Task: estimate the r2SCAN result for an O atom (bonded to 2 In and 1 Ga; 2.78 Å from the defect) at an O vacancy with one H 2.0 Å away (charge -1; as H on metal; the missing O was bonded to 3 In; the metals nearest to the vacant site are In at 1.7 Å, In at 1.7 Å, In at 2.2 Å, Ga at 3.6 Å and Ga at 3.6 Å) in amorphous In-Ga-Zn-O (In:Ga:Zn = 3:1:2) (remark: not checked against measurements; a learned potential made the glass; metals trap two of the electrons, and in HSE06 such forms are almost never as stable as charge +1; without the cell's charged background, about 0.2 eV higher per unit of positive charge; with the core hole its sign may differ).
Answer: initial-state O 1s binding energy relative to the average for oxygen in the defect-free film -0.18 eV and initial-state chemical shift of the O 1s XPS binding energy from the same atom's defect-free value 0.01 eV

Task: estimate the r2SCAN result for an O atom (neighbours Ga at 1.80 Å (which has 4 O), Ga at 1.89 Å (3 O), Zn at 1.93 Å (4 O); 2.68 Å from the defect) at interstitial H (charge -1; as H on metal; nearest metals Ga at 1.6 Å, Ga at 3.3 Å, Ga at 3.4 Å, Ga at 3.5 Å and Ga at 3.5 Å) in amorphous GaZnO_x (Ga/Zn = 2/1) (remark: not checked against measurements; a learned potential made the glass; usually not the lowest form at this charge; without the cell's charged background, about 0.2 eV higher per unit of positive charge; with the core hole its sign may differ).
Answer: initial-state O 1s binding energy relative to the average for oxygen in the defect-free film 0.03 eV and initial-state chemical shift of the O 1s XPS binding energy from the same atom's defect-free value -0.67 eV

Q: What does r2SCAN give for an O atom (bonded to 2 Ga and 1 Zn; 3.17 Å from the defect) (the lower in shift of 2 such) at an O vacancy (charge +2; the missing O was bonded to 2 Ga and 1 Zn; nearest metals Ga at 1.9 Å, Zn at 2.0 Å, Ga at 2.7 Å, Ga at 3.3 Å and Zn at 3.4 Å) in amorphous GaZnO_x (Ga/Zn = 1/1) (remark: not checked against measurements; a learned potential made the glass; without the cell's charged background, about 0.2 eV higher per unit of positive charge; with the core hole its sign may differ)?
A: The initial-state O 1s binding energy relative to the average for oxygen in the defect-free film is 0.28 eV and the initial-state chemical shift of the O 1s XPS binding energy from the same atom's defect-free value is 0.09 eV.

Task: estimate the r2SCAN result for an O atom (bonded to 2 In and 2 Zn; 3.01 Å from the defect) at interstitial H (charge -1; as a hydroxyl; nearest metals Zn at 2.5 Å, In at 2.6 Å, In at 2.7 Å, In at 2.7 Å and In at 2.7 Å) in amorphous InGaZnO4 cooled from the melt at 3 K/ps (remark: not checked against measurements; a learned potential made the glass; metals trap two of the electrons, and in HSE06 such forms are almost never as stable as charge +1; includes a lasting rearrangement of the glass; without the cell's charged background, about 0.2 eV higher per unit of positive charge; with the core hole its sign may differ).
Answer: initial-state O 1s binding energy relative to the average for oxygen in the defect-free film -0.11 eV and initial-state chemical shift of the O 1s XPS binding energy from the same atom's defect-free value 0.47 eV